Relaxed structures from a DFT study of these cases:
- a Ga vacancy with added 3 H near the interface of amorphous SiO2 on amorphous InGaZnO4
- a Ga vacancy near the interface of amorphous SiO2 on amorphous InGaZnO4

They can include metastable forms and reference structures, such as a clean host or a free molecule. Learned potentials proposed many of the starting structures, and made any amorphous part.

A periodic cell (Ga19H3In20O150Si35Zn20), relaxed in r2SCAN:
247
Lattice="11 0 0 0 11 0 0 0 26.3236" pbc="T T T"
Si 9.33 10.089 0.102
O 4.753 10.291 0.08
O 7.636 9.973 0.177
O 9.771 0.56 0.448
O 6.728 1.898 0.405
O 1.562 7.474 0.515
Zn 8.845 2.157 0.621
O 4.648 3.759 0.577
Zn 0.467 5.782 0.582
Ga 6.292 0.161 0.727
O 2.167 2.505 0.724
O 2.098 10.427 0.805
In 5.422 5.802 0.946
O 9.562 6.027 0.99
O 6.666 7.47 1.153
O 10.025 9.04 1.156
In 8.662 7.579 1.899
Ga 0.932 8.729 1.894
Zn 3.01 3.884 1.974
In 1.894 1.008 2.191
O 9.059 3.248 2.189
O 1.084 4.742 2.195
O 6.067 10.806 2.491
O 4.314 5.413 2.692
Zn 4.622 9.397 2.671
O 2.714 8.464 2.827
Ga 10.706 3.627 2.865
O 10.972 7.481 3.082
O 0.736 10.255 3.134
O 6.021 2.861 3.173
O 0.461 2.027 3.33
O 3.516 10.942 3.312
O 3.152 2.546 3.438
Zn 7.877 2.518 3.495
O 8.194 8.597 3.643
Zn 3.674 7.008 3.742
Ga 5.576 4.526 3.796
O 7.039 5.641 3.884
Zn 0.818 5.918 3.911
Zn 7.43 10.329 3.855
In 5.039 1.225 3.998
Ga 2.252 9.857 4.145
O 5.15 8.242 4.214
O 8.567 0.865 4.256
O 10.387 4.541 4.498
In 10.648 0.63 4.668
Zn 6.862 7.444 4.8
In 9.984 8.192 4.79
O 2.439 6.143 4.954
Ga 2.561 2.207 5.164
O 6.188 10.925 5.273
O 1.755 0.558 5.389
In 8.437 4.983 5.366
O 4.805 4.6 5.47
O 7.313 3.199 5.603
O 2.684 9.024 5.692
O 8.588 7.005 5.804
O 10.569 9.86 5.765
O 4.256 1.879 5.908
Zn 5.061 9.366 5.919
O 0.244 7.028 6.112
O 1.86 3.565 6.248
O 10.108 1.861 6.339
Ga 3.168 4.951 6.276
In 7.935 1.262 6.391
Zn 10.864 3.659 6.361
Ga 1.966 7.529 6.511
Ga 5.694 3.543 6.758
O 6.219 7.978 6.854
In 2.019 10.482 7.25
O 9.474 4.824 7.254
O 3.243 6.442 7.395
Ga 10.106 6.609 7.544
O 8.14 10.496 7.521
O 6.138 1.868 7.622
Zn 10.026 9.849 7.631
O 4.285 10.134 7.564
Ga 4.535 0.96 7.651
O 6.525 4.958 7.761
O 3.966 3.904 7.889
Ga 7.54 8.762 7.87
Zn 5.296 6.62 7.957
O 2.775 1.245 8.204
O 1.66 8.589 8.172
O 9.267 8.107 8.253
Zn 10.343 1.659 8.378
O 0.336 10.984 8.44
O 8.478 2.29 8.483
Ga 2.387 3.004 8.457
O 0.567 3.221 8.746
Ga 7.968 4.15 8.738
O 0.528 6.081 8.725
Ga 6.856 1.505 9.42
In 2.367 6.96 9.422
O 4.459 7.565 9.504
O 6.896 8.954 9.612
O 5.09 0.684 9.677
Ga 10.8 4.664 9.67
In 4.811 9.575 9.721
Zn 4.823 4.084 9.803
O 9.038 4.992 9.938
O 6.608 3.337 9.98
Zn 0.969 9.654 9.985
O 3.144 3.014 10.245
H 6.853 6.954 10.492
O 3.562 5.523 10.604
O 2.886 10.109 10.696
In 8.422 9.661 10.839
O 10.359 10.382 10.815
O 7.691 0.713 10.87
H 8.937 6.681 10.913
In 3.193 1.105 10.967
O 6.472 6.2 10.968
O 1.461 8.004 11.086
O 0.6 4.973 11.328
O 9.756 2.541 11.423
Ga 4.781 6.693 11.45
Zn 2.396 4.235 11.547
O 9.222 7.433 11.474
Ga 10.587 0.931 11.819
In 7.722 2.721 11.831
O 1.301 1.594 11.944
H 7.25 5.254 12.098
O 4.726 8.491 12.056
O 5.692 2.449 12.387
In 0.221 6.895 12.358
Zn 10.544 3.879 12.592
In 2.712 8.959 12.738
O 7.575 9.402 12.732
O 7.521 4.603 12.793
O 3.598 1.011 13.063
O 4.546 5.675 13.155
O 9.913 0.032 13.365
O 2.188 6.857 13.416
Zn 8.487 7.77 13.38
Si 5.101 1.45 13.546
O 2.438 4.145 13.484
Ga 5.778 9.141 13.517
Zn 7.915 0.174 13.581
O 10.196 5.523 13.629
O 5.95 0.061 13.655
O 10.358 8.357 13.661
O 1.335 10.127 13.747
Si 3.083 5.6 13.938
In 1.89 2.004 13.973
O 8.2 2.065 13.984
O 10.84 2.665 14.094
In 5.872 4.136 14.054
Si 10.792 9.848 14.114
O 6.683 7.675 14.329
O 4.097 9.175 14.525
O 5.046 2.409 14.828
Si 9.455 2.514 14.938
Si 9.746 5.43 15.185
O 9.078 3.994 15.501
O 3.376 5.632 15.526
O 8.651 6.61 15.463
O 6.322 5.297 15.622
Si 7.005 6.716 15.623
O 10.327 9.995 15.674
O 2.094 2.038 15.952
O 0.047 5.626 16.117
Si 4.044 9.685 16.082
O 9.718 1.519 16.181
O 5.371 10.579 16.291
O 2.729 10.533 16.458
O 7.883 10.745 16.505
Si 9.488 10.983 16.635
Si 3.58 5.112 17.05
O 6.61 7.475 16.995
Si 2.461 1.012 17.11
O 4.394 3.738 17.072
O 4.165 8.469 17.13
Si 6.5 0.177 17.256
O 6.31 1.781 17.396
Si 0.564 5.482 17.631
O 2.087 4.936 17.677
Si 4.957 2.514 17.938
Si 5.241 7.515 17.866
O 3.779 1.408 17.989
O 4.457 6.113 17.979
O 1.263 0.947 18.192
O 9.943 10.739 18.158
O 0.528 6.974 18.273
O 10.574 4.519 18.485
O 6.433 10.548 18.75
Si 10.923 0.698 19.025
O 10.063 2.045 19.285
O 5.733 8.074 19.318
O 5.339 3.068 19.421
O 2.569 8.072 19.602
Si 1.113 7.363 19.714
Si 10.336 3.554 19.76
Si 5.839 9.597 19.904
O 4.306 9.938 20.326
O 0.3 0.023 20.435
O 3.122 4.038 20.431
O 0.13 8.392 20.483
O 1.287 6.016 20.582
O 0.657 3.492 20.681
Si 4.699 3.842 20.667
O 9.111 4.095 20.699
O 5.294 5.341 20.868
Si 3.306 8.791 20.86
Si 1.762 4.57 21.093
Si 0.592 9.713 21.315
O 6.688 9.759 21.264
O 4.041 7.628 21.735
O 2.155 9.537 21.717
O 4.942 2.998 22.026
Si 5.021 6.387 22.069
Si 8.816 3.951 22.282
O 6.477 6.958 22.435
O 7.526 3.025 22.538
O 1.92 4.703 22.691
O 10.801 9.834 22.696
Si 6.724 10.354 22.787
O 6.049 0.824 22.878
O 8.897 8.035 22.851
Si 6.091 2.422 22.999
O 10.15 3.404 23.012
O 8.539 5.399 23.025
O 8.305 10.598 23.101
Si 7.855 6.873 23.229
O 4.381 5.542 23.326
Si 9.421 9.479 23.405
Si 2.928 5.044 23.891
O 6.063 9.361 23.855
O 5.764 2.883 24.523
Si 10.572 3.422 24.581
O 2.377 6.333 24.723
O 0.743 2.334 24.819
O 2.976 3.682 24.785
O 7.587 6.917 24.839
O 9.704 9.441 24.987
O 3 0.911 25.128
O 2.848 9.073 25.078
O 10.914 4.913 25.172
O 9.14 3.157 25.338
Si 2.253 2.357 25.428
In 8.714 5.257 25.637
In 6.195 8.446 25.648
Si 2.765 7.561 25.709
Si 3.157 10.463 25.899
Si 5.947 3.214 26.094
O 4.318 7.27 26.197
O 6.883 4.549 26.316

A periodic cell (Ga19H3In20O150Si35Zn20), relaxed in r2SCAN:
247
Lattice="11 0 0 0 11 0 0 0 26.3236" pbc="T T T"
O 6.894 4.552 0.012
Si 9.333 10.093 0.099
O 4.75 10.298 0.112
O 7.64 9.978 0.173
O 9.771 0.568 0.429
O 6.731 1.903 0.404
O 1.573 7.482 0.524
Zn 8.847 2.163 0.633
O 4.651 3.769 0.579
Zn 0.479 5.792 0.586
Ga 6.3 0.168 0.735
O 2.178 2.515 0.735
O 2.087 10.432 0.815
In 5.437 5.809 0.956
O 9.577 6.035 1.006
O 6.69 7.471 1.165
O 10.031 9.057 1.166
In 8.685 7.589 1.928
Ga 0.947 8.754 1.896
Zn 3.027 3.894 1.986
In 1.912 1.024 2.205
O 9.067 3.246 2.204
O 1.097 4.754 2.199
O 6.099 10.82 2.502
O 4.336 5.419 2.701
Zn 4.65 9.415 2.674
O 2.723 8.482 2.829
Ga 10.714 3.643 2.872
O 10.978 7.507 3.09
O 6.04 2.874 3.18
O 0.757 10.278 3.15
O 0.478 2.047 3.337
O 3.537 10.96 3.305
Zn 7.896 2.521 3.526
O 3.178 2.566 3.459
Zn 3.692 7.022 3.732
O 8.209 8.595 3.681
Ga 5.599 4.538 3.81
O 7.061 5.658 3.918
Zn 0.834 5.941 3.905
Zn 7.437 10.33 3.888
In 5.058 1.239 4.012
Ga 2.28 9.87 4.147
O 5.165 8.247 4.204
O 8.593 0.858 4.284
O 10.393 4.573 4.496
In 10.685 0.64 4.678
Zn 6.869 7.45 4.833
In 10.006 8.211 4.814
O 2.455 6.168 4.946
Ga 2.603 2.247 5.192
O 6.165 10.915 5.274
O 1.806 0.593 5.405
In 8.438 4.992 5.409
O 4.828 4.617 5.482
O 7.34 3.188 5.592
O 2.726 9.047 5.697
O 10.651 9.867 5.78
O 4.302 1.927 5.947
O 8.625 7.017 5.865
Zn 5.043 9.361 5.923
O 0.263 7.036 6.125
O 10.179 1.901 6.327
O 1.905 3.605 6.272
Zn 10.915 3.705 6.321
Ga 3.2 4.997 6.282
In 7.997 1.288 6.408
Ga 1.981 7.557 6.502
Ga 5.699 3.524 6.764
O 6.218 7.965 6.849
O 9.513 4.811 7.269
In 2.061 10.524 7.258
O 3.233 6.472 7.404
O 8.196 10.482 7.44
Ga 10.089 6.633 7.541
O 6.196 1.851 7.638
Zn 10.074 9.863 7.645
O 4.286 10.158 7.576
Ga 4.58 0.975 7.689
O 6.599 4.929 7.721
Ga 7.556 8.776 7.83
O 4.038 3.964 7.936
Zn 5.365 6.597 8.027
O 1.654 8.629 8.164
O 2.828 1.293 8.271
O 9.275 8.138 8.286
O 0.383 0.018 8.444
Zn 10.443 1.709 8.355
O 8.553 2.237 8.471
Ga 2.476 3.072 8.522
Ga 8.011 4.099 8.714
O 0.651 3.256 8.819
O 0.469 6.13 8.766
Ga 6.926 1.439 9.44
In 2.312 7.012 9.411
O 4.453 7.569 9.505
O 6.891 9.064 9.539
O 5.139 0.676 9.699
Ga 10.793 4.681 9.69
In 4.823 9.572 9.717
Zn 4.946 4.157 9.877
O 6.709 3.244 9.971
O 9.022 4.95 9.962
Zn 0.993 9.687 9.984
O 3.266 3.076 10.306
O 6.056 5.733 10.648
O 3.307 5.659 10.663
O 2.912 10.118 10.705
In 8.444 9.582 10.791
O 10.358 10.367 10.786
O 7.75 0.687 10.938
In 3.218 1.124 10.93
H 8.871 6.703 10.899
O 1.419 8.057 11.121
H 6.722 5.393 11.283
O 9.799 2.55 11.434
O 0.554 4.983 11.372
Ga 4.683 6.692 11.392
O 9.178 7.431 11.48
Zn 2.373 4.244 11.566
Ga 10.592 0.914 11.779
In 7.774 2.758 11.807
O 1.311 1.589 11.928
O 4.737 8.451 12.067
O 5.753 2.522 12.435
In 0.192 6.89 12.355
Zn 10.657 3.827 12.636
O 7.442 4.689 12.7
In 2.701 8.948 12.734
O 7.545 9.395 12.678
O 3.63 1.055 13.025
H 8.265 5.079 13.041
O 4.493 5.67 13.158
O 9.922 0.032 13.337
Zn 7.912 0.217 13.378
Zn 8.494 7.855 13.414
Si 5.124 1.478 13.546
O 2.375 4.146 13.508
O 2.128 6.86 13.46
Ga 5.78 9.152 13.513
O 5.96 0.081 13.632
O 10.02 5.509 13.619
O 10.361 8.363 13.663
O 1.341 10.145 13.759
O 8.223 2.075 13.948
In 1.906 1.958 13.968
In 5.817 4.162 14.049
Si 3.037 5.598 13.953
O 10.86 2.66 14.148
Si 10.794 9.863 14.11
O 6.733 7.72 14.374
O 4.1 9.188 14.515
O 5.03 2.416 14.84
Si 9.448 2.498 14.947
Si 9.72 5.414 15.229
O 9.053 3.973 15.522
O 3.364 5.623 15.537
O 6.334 5.317 15.592
O 8.662 6.604 15.573
Si 7.016 6.736 15.662
O 10.314 9.996 15.663
O 2.11 2.039 15.945
O 0.069 5.582 16.092
Si 4.045 9.689 16.077
O 9.684 1.502 16.19
O 5.373 10.578 16.291
O 2.731 10.537 16.456
O 7.88 10.704 16.565
Si 9.476 10.965 16.646
O 6.592 7.466 17.034
Si 2.471 1.018 17.108
O 4.417 3.745 17.077
Si 3.574 5.101 17.059
O 4.152 8.467 17.119
Si 6.493 0.169 17.274
O 6.319 1.776 17.399
Si 0.567 5.456 17.622
O 2.083 4.899 17.683
Si 4.969 2.514 17.941
Si 5.212 7.518 17.885
O 3.788 1.411 17.987
O 4.428 6.116 17.994
O 1.273 0.966 18.19
O 9.973 10.722 18.157
O 0.534 6.954 18.251
O 10.565 4.506 18.477
O 6.388 10.559 18.774
Si 10.939 0.693 19.023
O 10.068 2.033 19.29
O 5.693 8.082 19.337
O 5.343 3.064 19.427
O 2.558 8.07 19.598
Si 1.104 7.356 19.698
Si 10.338 3.544 19.76
Si 5.806 9.605 19.928
O 0.326 0.015 20.429
O 3.127 4.043 20.44
O 4.275 9.94 20.358
O 0.112 8.385 20.459
O 1.278 6.012 20.571
O 0.662 3.49 20.677
Si 4.704 3.838 20.674
O 9.115 4.084 20.701
O 5.306 5.335 20.873
Si 3.287 8.774 20.872
Si 1.762 4.572 21.095
Si 0.577 9.697 21.308
O 6.664 9.762 21.282
O 4.028 7.609 21.735
O 2.129 9.495 21.737
O 4.946 2.993 22.03
Si 5.02 6.38 22.074
Si 8.818 3.943 22.286
O 6.47 6.963 22.444
O 7.532 3.007 22.537
O 1.917 4.716 22.693
O 10.773 9.834 22.678
Si 6.704 10.351 22.808
O 6.037 0.823 22.909
O 8.889 8.027 22.854
Si 6.093 2.423 23.009
O 10.153 3.405 23.02
O 8.529 5.391 23.018
O 8.285 10.587 23.122
Si 7.85 6.863 23.233
O 4.382 5.533 23.329
Si 9.407 9.472 23.41
Si 2.928 5.045 23.896
O 6.039 9.356 23.872
O 5.773 2.905 24.526
Si 10.574 3.428 24.591
O 2.388 6.336 24.733
O 0.743 2.341 24.836
O 2.975 3.681 24.785
O 7.588 6.909 24.844
O 9.709 9.431 24.989
O 3.002 0.913 25.143
O 2.857 9.077 25.091
O 10.918 4.922 25.177
O 9.142 3.168 25.35
Si 2.255 2.361 25.44
In 8.722 5.266 25.658
Si 2.777 7.564 25.72
In 6.208 8.444 25.663
Si 3.159 10.467 25.916
Si 5.953 3.222 26.101
O 4.33 7.274 26.208

A periodic cell (Ga19H3In20O150Si35Zn20, charge +1, net moment 1 μB), relaxed in r2SCAN:
247
Lattice="11 0 0 0 11 0 0 0 26.3236" pbc="T T T"
Si 9.33 10.082 0.107
O 4.744 10.283 0.122
O 7.636 9.965 0.176
O 6.731 1.891 0.396
O 9.773 0.552 0.452
O 1.567 7.471 0.51
Zn 8.847 2.152 0.597
O 4.653 3.752 0.566
Zn 0.465 5.783 0.575
Ga 6.301 0.158 0.732
O 2.172 2.505 0.724
O 2.082 10.415 0.811
In 5.426 5.799 0.91
O 9.557 6.02 0.989
O 6.651 7.481 1.167
O 10.015 9.042 1.182
In 8.649 7.574 1.893
Ga 0.954 8.734 1.875
Zn 3.04 3.875 1.96
In 1.921 1.011 2.19
O 9.081 3.207 2.192
O 1.103 4.732 2.184
O 6.113 10.802 2.505
Zn 4.66 9.391 2.641
O 4.361 5.407 2.681
Ga 10.727 3.611 2.848
O 2.754 8.463 2.809
O 0.016 7.475 3.069
O 6.061 2.851 3.166
O 0.768 10.246 3.151
O 3.551 10.946 3.295
O 0.504 2.028 3.359
O 3.195 2.551 3.445
Zn 7.912 2.455 3.493
Zn 3.727 7.006 3.71
O 8.21 8.528 3.704
Ga 5.607 4.514 3.786
Zn 0.868 5.906 3.88
Zn 7.44 10.277 3.881
In 5.075 1.218 4.002
O 7.063 5.65 3.954
Ga 2.307 9.842 4.126
O 5.188 8.245 4.212
O 8.609 0.8 4.271
O 10.398 4.535 4.477
In 10.696 0.582 4.654
In 10.033 8.166 4.771
O 2.494 6.142 4.926
Zn 6.874 7.425 4.866
Ga 2.602 2.214 5.166
O 6.199 10.901 5.291
O 1.808 0.56 5.403
In 8.433 4.931 5.382
O 4.828 4.572 5.456
O 7.335 3.126 5.581
O 2.77 9.031 5.679
O 10.684 9.8 5.778
O 4.297 1.891 5.934
O 8.708 6.968 5.937
Zn 5.032 9.351 5.914
O 0.315 6.991 6.058
Zn 10.913 3.591 6.243
O 10.174 1.794 6.342
O 1.905 3.566 6.269
Ga 3.209 4.963 6.264
In 7.977 1.224 6.392
Ga 2.022 7.532 6.463
Ga 5.704 3.489 6.736
O 6.225 7.931 6.871
O 9.531 4.687 7.207
In 2.058 10.494 7.25
O 3.246 6.438 7.398
Ga 10.119 6.479 7.385
O 8.244 10.361 7.392
O 6.177 1.807 7.629
Zn 10.1 9.894 7.607
O 4.292 10.14 7.587
Ga 4.542 0.965 7.678
O 6.602 4.901 7.679
O 4.037 3.932 7.918
Ga 7.464 8.79 7.9
Zn 5.326 6.557 8.033
O 1.618 8.598 8.099
O 2.791 1.279 8.257
Zn 10.423 1.698 8.382
O 9.236 7.955 8.377
O 8.519 2.191 8.457
Ga 2.45 3.064 8.49
O 0.383 10.987 8.48
Ga 7.99 4.065 8.696
O 0.433 6.121 8.722
O 0.631 3.232 8.836
H 9.307 7.705 9.319
Ga 6.852 1.48 9.429
In 2.27 7.037 9.387
O 4.423 7.601 9.492
O 6.901 9.113 9.616
O 5.072 0.694 9.708
Ga 10.769 4.677 9.67
In 4.784 9.594 9.755
Zn 4.913 4.155 9.86
O 9.005 4.963 9.889
O 6.68 3.268 9.967
Zn 0.943 9.755 10.046
O 3.229 3.105 10.287
O 5.998 5.753 10.59
O 3.249 5.709 10.666
O 2.858 10.15 10.729
O 10.29 10.463 10.81
O 7.636 0.762 10.932
In 3.168 1.162 10.938
In 8.334 9.79 10.974
O 1.358 8.09 11.093
H 6.71 5.43 11.179
O 0.512 5.009 11.356
Ga 4.65 6.72 11.378
O 9.727 2.583 11.459
Zn 2.333 4.268 11.549
O 9.176 7.635 11.537
Ga 10.558 0.982 11.845
O 1.272 1.663 11.948
In 7.705 2.743 11.851
O 4.726 8.499 12.049
O 5.683 2.553 12.439
In 0.189 6.899 12.359
Zn 10.593 3.873 12.626
O 7.39 4.701 12.683
In 2.674 8.986 12.729
O 7.539 9.484 12.87
O 3.569 1.071 13.028
H 8.209 5.104 13.016
O 4.466 5.716 13.14
O 9.863 0.07 13.377
O 2.345 4.197 13.496
O 2.105 6.906 13.452
Zn 8.445 7.861 13.491
Ga 5.724 9.178 13.547
Si 5.053 1.514 13.553
O 9.99 5.559 13.612
O 10.327 8.394 13.645
O 5.894 0.126 13.672
O 1.299 10.171 13.733
Zn 7.858 0.233 13.794
Si 3.017 5.643 13.945
In 1.889 2.044 13.991
O 8.183 2.131 14.031
In 5.768 4.198 14.043
O 10.826 2.715 14.142
Si 10.764 9.9 14.112
O 6.629 7.681 14.346
O 4.049 9.2 14.517
O 4.936 2.466 14.832
Si 9.441 2.565 14.988
Si 9.699 5.481 15.228
O 3.359 5.651 15.524
O 8.613 6.669 15.514
O 9.059 4.04 15.561
O 6.335 5.292 15.613
Si 6.956 6.737 15.652
O 10.298 10.014 15.673
O 2.04 2.067 15.972
O 0.039 5.687 16.09
Si 4.001 9.701 16.084
O 9.71 1.544 16.205
O 5.352 10.563 16.286
O 2.698 10.567 16.441
O 7.856 10.783 16.447
Si 9.466 0.006 16.644
O 6.544 7.489 17.011
Si 2.424 1.034 17.121
O 4.373 3.759 17.076
Si 3.543 5.121 17.052
O 4.103 8.48 17.123
Si 6.474 0.184 17.246
O 6.273 1.785 17.373
Si 0.54 5.513 17.62
O 2.046 4.929 17.655
Si 4.931 2.529 17.938
Si 5.175 7.537 17.885
O 3.748 1.427 17.989
O 4.401 6.131 17.989
O 1.227 0.935 18.199
O 9.892 10.756 18.169
O 0.537 7.002 18.264
O 10.531 4.556 18.457
O 6.439 10.548 18.734
Si 10.883 0.714 19.037
O 10.037 2.076 19.267
O 5.685 8.098 19.323
O 5.337 3.079 19.413
O 2.573 8.109 19.6
Si 10.312 3.587 19.74
Si 1.124 7.387 19.71
Si 5.831 9.621 19.909
O 4.304 9.981 20.335
O 0.248 0.04 20.448
O 3.114 4.022 20.42
O 0.132 8.405 20.48
O 0.643 3.521 20.643
O 1.312 6.033 20.562
Si 4.694 3.854 20.661
O 9.102 4.127 20.696
O 5.262 5.366 20.85
Si 3.302 8.83 20.865
Si 1.76 4.578 21.076
Si 0.576 9.729 21.318
O 6.693 9.771 21.26
O 4.036 7.663 21.74
O 2.145 9.578 21.709
O 4.954 3.017 22.019
Si 5.005 6.407 22.061
Si 8.819 3.959 22.28
O 6.469 6.958 22.428
O 7.538 3.019 22.529
O 1.911 4.701 22.676
O 10.793 9.829 22.706
Si 6.72 10.36 22.789
O 6.048 0.83 22.871
O 8.888 8.03 22.86
Si 6.098 2.429 22.989
O 10.16 3.415 23
O 8.529 5.396 23.044
O 8.298 10.591 23.122
Si 7.84 6.872 23.232
O 4.366 5.554 23.313
Si 9.415 9.472 23.417
Si 2.918 5.044 23.878
O 6.042 9.371 23.853
O 5.774 2.891 24.513
Si 10.577 3.42 24.571
O 2.366 6.33 24.715
O 0.745 2.332 24.819
O 2.973 3.682 24.776
O 7.566 6.915 24.843
O 9.707 9.421 25
O 3.005 0.906 25.143
O 2.851 9.073 25.079
O 10.915 4.911 25.171
O 9.141 3.155 25.323
Si 2.255 2.357 25.425
In 8.719 5.257 25.62
In 6.191 8.45 25.641
Si 2.765 7.557 25.696
Si 3.154 10.458 25.909
Si 5.956 3.208 26.085
O 4.32 7.265 26.178
O 6.895 4.54 26.321

A periodic cell (Ga19H3In20O150Si35Zn20, charge +2), relaxed in r2SCAN:
247
Lattice="11 0 0 0 11 0 0 0 26.3236" pbc="T T T"
O 4.288 7.438 0.034
O 6.924 4.613 0.096
Si 9.349 10.019 0.087
O 9.958 0.464 0.261
O 7.687 10.035 0.251
Zn 9.063 2.068 0.379
Zn 0.482 5.891 0.541
O 6.87 1.98 0.553
O 4.704 3.766 0.644
O 1.502 7.628 0.582
Ga 6.345 0.231 0.721
O 2.08 2.601 0.742
In 5.414 5.882 0.956
O 9.595 6.013 1.076
O 6.771 7.458 1.1
O 3.026 10.607 1.087
O 9.924 9.004 1.237
Zn 3.004 3.973 1.926
O 9.259 3.105 2.011
In 8.647 7.503 2.092
Ga 0.633 8.711 2.077
In 1.979 1.077 2.199
O 1.092 4.891 2.233
Zn 4.113 9.624 2.539
O 5.865 10.907 2.459
O 4.247 5.496 2.696
Ga 10.757 3.711 2.815
O 0.66 10.541 2.839
Zn 7.851 2.444 3.032
O 2.244 8.496 3.058
O 3.246 2.585 3.329
O 6.068 2.933 3.289
O 10.593 7.561 3.299
O 0.617 2.233 3.537
Zn 3.467 7.089 3.673
O 3.298 10.974 3.724
Ga 5.463 4.572 3.824
O 6.937 5.734 3.82
O 7.988 8.568 3.823
Zn 7.237 10.327 3.8
Zn 0.663 6.072 3.909
In 4.961 1.28 3.958
O 4.88 8.429 3.951
O 8.469 0.886 4.109
Ga 1.831 9.91 4.346
O 10.185 4.651 4.415
In 10.559 0.687 4.537
Zn 6.457 7.484 4.564
Ga 2.421 2.253 4.992
O 2.265 6.29 4.991
In 9.68 8.351 5.168
O 6.165 0.048 5.335
In 8.264 5.013 5.293
O 0.1 9.799 5.303
O 4.726 4.764 5.5
O 1.582 0.741 5.592
O 4.148 1.992 5.812
O 7.164 3.377 5.833
O 2.688 9.084 5.824
Zn 4.8 9.424 5.785
O 1.725 3.679 5.936
Zn 10.839 3.613 6.005
In 7.752 1.367 6.205
O 9.935 1.922 6.21
Ga 3.012 4.964 6.23
O 8.471 6.867 6.174
O 0.053 7.113 6.344
Ga 1.823 7.593 6.507
O 5.897 7.875 6.511
O 8.654 9.379 6.838
Ga 5.568 3.721 6.904
O 9.537 4.677 7.24
In 1.946 10.532 7.315
Ga 4.486 1.081 7.39
O 2.961 6.411 7.449
Ga 7.446 8.141 7.499
O 4.323 10.266 7.555
O 6.046 2.005 7.712
Ga 9.934 6.517 7.682
O 3.772 3.921 7.761
Zn 4.916 6.73 7.796
O 6.195 5.229 7.87
Zn 10.497 1.748 8.108
O 8.517 1.012 8.238
O 1.601 8.587 8.255
Zn 9.465 10.242 8.279
O 2.856 1.225 8.363
O 9.081 4.142 8.538
O 0.275 10.986 8.515
Ga 2.478 3.006 8.63
O 0.655 3.226 8.729
O 8.383 6.882 8.791
O 0.172 6.119 9.035
O 6.879 9.117 9.097
Ga 7.408 5.049 9.201
Ga 7.146 1.422 9.372
In 2.214 6.884 9.447
O 4.425 7.696 9.44
In 4.849 9.757 9.596
Ga 10.749 4.472 9.806
Zn 0.686 9.338 9.818
O 5.54 0.734 9.992
O 6.857 3.313 9.99
O 9.75 9.682 10.24
Zn 5.022 2.615 10.484
O 3.108 2.826 10.461
O 3.467 5.633 10.574
In 8.092 8.312 10.556
O 3.014 10.097 10.745
O 6.605 6.108 10.774
In 2.277 0.948 10.998
O 8.224 1.04 11.066
O 0.318 1.458 11.135
O 9.436 4.088 11.111
Ga 4.812 6.738 11.079
O 1.373 8.008 11.114
Ga 9.948 0.291 11.241
O 0.853 4.888 11.336
H 9.006 5.973 11.536
H 6.88 5.667 11.631
Zn 2.684 4.307 11.655
O 9.179 6.916 11.735
In 7.861 2.97 11.897
O 4.75 8.311 12.053
O 5.679 2.552 12.371
In 0.336 6.744 12.43
O 7.443 9.174 12.428
Zn 10.823 3.717 12.519
In 2.762 8.915 12.651
O 3.311 1.246 12.91
O 7.304 4.75 12.92
Zn 7.774 0.144 12.97
O 9.761 10.722 13.008
O 4.552 5.594 13.154
O 5.814 0.077 13.318
Si 4.913 1.438 13.34
H 8.091 5.046 13.397
Ga 5.779 9.028 13.449
O 2.241 6.911 13.496
O 1.309 10.155 13.457
O 2.43 4.223 13.611
Zn 8.565 7.904 13.554
O 10.442 8.258 13.631
O 10.33 5.37 13.659
O 8.41 2.015 13.761
Si 10.804 9.819 13.914
O 0.064 2.514 13.975
Si 3.152 5.677 14.008
In 5.681 4.139 14.231
In 2.209 2.297 14.451
O 6.807 7.75 14.466
O 4.152 9.214 14.472
O 4.722 2.339 14.689
Si 9.623 2.431 14.796
Si 9.893 5.343 15.215
O 9.211 3.89 15.395
O 8.762 6.511 15.448
O 10.366 10.038 15.461
O 3.509 5.649 15.58
O 6.428 5.281 15.669
Si 7.13 6.696 15.703
Si 4.192 9.725 16.039
O 9.835 1.491 16.066
O 0.173 5.551 16.153
O 5.511 10.65 16.156
O 1.942 2.04 16.375
O 2.885 10.587 16.436
O 7.992 10.761 16.511
Si 9.595 10.967 16.538
O 4.497 3.737 17.078
Si 3.689 5.132 17.123
O 6.788 7.403 17.104
O 4.38 8.502 17.065
Si 6.6 0.217 17.207
Si 2.569 0.921 17.345
O 6.402 1.83 17.344
O 2.2 4.917 17.714
Si 0.668 5.452 17.689
Si 5.378 7.54 17.908
Si 5.078 2.533 17.997
O 4.557 6.154 18.016
O 10.147 10.685 18.014
O 3.941 1.387 18.068
O 0.629 6.955 18.292
O 1.526 0.621 18.529
O 10.661 4.487 18.502
O 6.46 10.582 18.683
Si 0.012 0.556 19.076
O 10.262 1.982 19.193
O 5.817 8.13 19.349
O 5.444 3.103 19.466
O 2.649 8.162 19.562
Si 1.264 7.332 19.726
Si 10.412 3.483 19.75
Si 5.921 9.67 19.899
O 4.394 10.014 20.324
O 1.592 5.949 20.477
O 0.055 10.861 20.522
O 3.152 3.762 20.563
O 9.117 3.938 20.628
O 0.254 8.243 20.598
O 0.678 3.51 20.738
Si 4.746 3.791 20.75
Si 3.363 8.886 20.838
O 5.138 5.358 20.874
Si 1.852 4.511 21.14
O 6.817 9.884 21.212
Si 0.611 9.624 21.389
O 4.053 7.716 21.738
O 2.207 9.656 21.661
O 5.105 3.006 22.11
Si 4.996 6.444 22.063
Si 8.866 3.928 22.23
O 6.494 6.946 22.313
O 7.663 2.931 22.609
O 1.962 4.797 22.731
O 8.916 7.996 22.779
O 10.928 9.667 22.835
Si 6.87 10.353 22.779
O 8.527 5.39 22.867
O 6.151 0.789 23.008
O 10.248 3.513 22.956
Si 6.221 2.391 23.095
Si 7.853 6.845 23.134
O 8.455 10.584 23.103
O 4.396 5.663 23.384
Si 9.475 9.377 23.428
O 6.272 9.226 23.743
Si 2.941 5.184 23.951
Si 10.623 3.562 24.523
O 5.889 2.872 24.621
O 0.778 2.465 24.792
O 2.405 6.478 24.804
O 7.579 6.856 24.751
O 2.997 3.833 24.875
O 9.625 9.221 25.029
O 10.93 5.048 25.147
O 3.016 1.037 25.162
O 2.845 9.24 25.187
O 9.18 3.27 25.26
Si 2.262 2.479 25.446
In 6.331 8.494 25.621
In 8.727 5.34 25.685
Si 2.748 7.718 25.811
Si 3.46 10.613 25.847
O 5.1 10.453 25.93
Si 6.038 3.257 26.184
